Computed values

Mo (space group Im-3m)
functional: r²SCAN+rVV10
cohesive energy: 6.00 eV/atom
measured: cohesive energy = 157 kcal/mol (300 K)

Li3NiCoMnO6 (space group C2)
functional: r²SCAN+rVV10
cohesive energy: 4.88 eV/atom

Th3P4-type La3S4
functional: r²SCAN+rVV10
cohesive energy: 6.07 eV/atom
measured: cohesive energy = 971.2 kcal/mol

argyrodite-type Ag8SiS6 (space group Pna21, no. 33)
functional: r2SCAN meta-GGA
remark: it relaxed far from the starting structure
cohesive energy: 3.31 eV/atom

Ba4Ge3S9Cl2 (space group P63)
functional: r2SCAN meta-GGA
cohesive energy: 4.31 eV/atom

CeCoIn5 (space group P4/mmm)
functional: r²SCAN+rVV10
cohesive energy: 3.55 eV/atom

Fe2MnGa (space group Fm-3m)
functional: r2SCAN meta-GGA
cohesive energy: 3.90 eV/atom

Mn3Si (space group Fm-3m)
functional: r²SCAN+rVV10
cohesive energy: 4.04 eV/atom

CdI2-type germanium diiodide
functional: r²SCAN+rVV10
cohesive energy: 2.63 eV/atom
measured: cohesive energy = 2.31 eV per atom (heats of formation)

rhombohedral nickel orthotellurate (Ni3TeO6) (space group R3, no. 146)
functional: r²SCAN+rVV10
cohesive energy: 4.66 eV/atom

rhombohedral lithium nitrate (LiNO3) (space group R-3c, no. 167), at the r²SCAN equilibrium geometry
functional: RPA
cohesive energy: 3.67 eV/atom

TlTaS3 (space group Pnma)
functional: r2SCAN meta-GGA
cohesive energy: 4.72 eV/atom

orthorhombic thallium lead iodide (TlPbI3) (space group Cmcm, no. 63)
functional: r2SCAN meta-GGA
cohesive energy: 2.49 eV/atom

B19 TiPt (space group Pmma, no. 51)
functional: r2SCAN meta-GGA
cohesive energy: 6.18 eV/atom

NbF5 (space group C2/m)
functional: r2SCAN meta-GGA
cohesive energy: 5.14 eV/atom

tetragonal Ge3 V5 (space group I4/mcm, no. 140)
functional: r2SCAN meta-GGA
cohesive energy: 4.78 eV/atom

C40 TaSi2 (space group P6422)
functional: r²SCAN+rVV10
cohesive energy: 6.48 eV/atom

orthorhombic Cu1 Mg2 (space group Fddd, no. 70), at the r²SCAN equilibrium geometry
functional: RPA
cohesive energy: 2.10 eV/atom

2H-WSe2 (space group P63/mmc)
functional: r2SCAN meta-GGA
cohesive energy: 4.95 eV/atom
measured: cohesive energy = 5.13 eV per atom (heats of formation)

CrF2 (space group P21/c), on the r2SCAN+U structure
functional: RPA
cohesive energy: 4.29 eV/atom
measured: cohesive energy = 4.75 eV per atom (heats of formation)

alpha-MgH2 (space group P42/mnm), on the r2SCAN structure
functional: AFQMC
cohesive energy: 2.38 eV/atom
measured: cohesive energy = 658.3 kJ/mol (enthalpy of atomisation at 298 K)

NASICON-type RbTi2(PO4)3
functional: r2SCAN meta-GGA
cohesive energy: 5.81 eV/atom

NaCl-type ytterbium monophosphide
functional: r2SCAN meta-GGA
cohesive energy: 4.15 eV/atom

pyrite-type osmium diselenide
functional: r²SCAN+rVV10
cohesive energy: 4.95 eV/atom
measured: cohesive energy = 4.42 eV per atom (heats of formation)